Computed values

DFT (PBEsol) gives the (110) surface of MgZrPdAg [F-43m] (4.6 Å film) a density of states within about 0.2 eV of the Fermi energy of 0.997 states/eV per atom.

MGGAC gives tetragonal SrRh2As2 [I4/mmm] a density of states within about 0.2 eV of the Fermi energy of 0.707 states/eV per atom.

HSEsol gives Lu2BiO2 [I4/mmm] a density of states within about 0.2 eV of the Fermi energy of 0.096 states/eV per atom.

MS-PBEl predicts that an orthorhombic Sr2Au(0 0 1) slab [Pnnm] (slab thickness = 6.7 Å) has a density of states within about 0.2 eV of the Fermi energy of 0.782 states/eV per atom.